DFT results

crystal & symmetry & system & functional & remark & result \\
\hline
Rh6Al2B(111) surface & Fm-3m, no. 225 & 4.5 Å thick & DFT-r2SCAN & - & electronic DOS in a window of about ±0.2 eV centered on the Fermi energy 1.260 states/eV per atom \\
β-CoGa & - & Fe-for-Co substitution, substituted fraction x = 1/16 & DFT-PBEsol & - & a-axis length 2.840 angstrom; avg. dopant–NN distance (8 neighbors) 2.451 angstrom; volumetric strain based on volume per atom 0.009 % \\
Sn2Mo2S7Te & Cm & N substituting for S (site 4 of 5), 1 in 28 & optB88-vdW & - & electronic DOS in a window of about ±0.4 eV centered on the Fermi energy 0.412 states/eV per atom \\
VNi14Ge & P4/mmm, no. 123 & - & PBEsol+DMFT & - & largest lasting magnetic moment of any d shell in the paramagnetic regime 0.359 μ_B; max. instantaneous d moment 1.903 μ_B \\
Fe5Si(11-20) surface & P-3m1, no. 164 & 3.9 Å thick & DFT-HSE06 & - & magnetization M 2.40 μB/atom \\
RuPt5Pd4 & P4/mmm & (110) surface, 5.8 Å film & DFT-HSE06 & - & calculated band gap Eg 0.00 eV \\
Ca2Pt2SiGe & P21, no. 4 & - & DFT-PBEsol & - & speed of sound (longitudinal, polycrystalline) 3.745 km s⁻¹; aggregate shear-wave velocity VS 1.373 km s⁻¹; Debye temperature from elastic wave velocities 166.8 K \\
spinel Ni2GeO4 & - & As-for-Ge substitution, substituted fraction x = 1/4 & DFT-HSE06 & - & calculated max. energy gap near EF 1.694 eV; calculated E_gap (HOMO-LUMO) 0.477 eV; net spin magnetisation per cell 15 μ_B; maximum site-projected spin moment 1.727 μ_B \\
SrAuBi2 & - & (100) slab, thickness t ≈ 7 Å (ordered-cell indices) & DFT-PBEsol & - & a-axis length 4.738 angstrom; unit-cell parameter b 9.893 angstrom; average nearest-neighbor distance 3.065 angstrom; geometric thickness (center to center of the outermost atoms) 5.244 angstrom \\
ordered CdS0.5Se0.5(100) surface & Pmmn, no. 59 & 9.7 Å thick & HISS & doubtful & calculated direct gap Eg,dir 0.673 eV \\
WAl12 & Im-3, no. 204 & Ti-for-Al substitution, dopant: Ti, 2.08% & DFT-PBEsol & - & electronic DOS in a window of about ±0.4 eV centered on the Fermi energy 0.368 states/eV per atom \\
Sr3Ag8Sn & Cm, no. 8 & neutral Ag vacancy defect (site 1 of 4), simulation box of 36 atoms & DFT-PBEsol & - & electronic DOS in a window of about ±0.4 eV centered on the Fermi energy 0.414 states/eV per atom \\